With r²SCAN+D4, we obtain for YSbSe3 (space group Pnma) a formation energy of -1.18 eV/atom. With r2SCAN, we obtain for K3Ca2BiO6 (space group C2/m) a formation energy of -2.08 eV/atom. Calculations on CuIn3Sb2Te2 (space group Cm, no. 8) with r²SCAN+rVV10 yield a formation energy of -0.25 eV/atom. Calculations on Ag2InGaO4 (space group P2/m) with HSE06 yield a formation energy of -1.15 eV/atom. With r2SCAN, we obtain for ε-vanadium oxyphosphate (space group Cc, no. 9) a formation energy of -2.43 eV/atom. Experimentally, VO(PO4) (phase not stated) has a formation enthalpy of -1658.5 kJ/mol, or -2.4556 eV/atom (298 K). Calculations on Hf4CuGe4 (space group C2/m) with r2SCAN yield a formation energy of -0.63 eV/atom. Calculations on Ni5P2 (space group P6_3cm, no. 185) with r2SCAN yield a formation energy of -0.46 eV/atom. When Ni5P2 (phase not stated) is measured, the formation enthalpy is -104.24 kcal/mol (298 K). With r²SCAN+rVV10, we obtain for Ca2PI (space group R-3m) a formation energy of -1.65 eV/atom.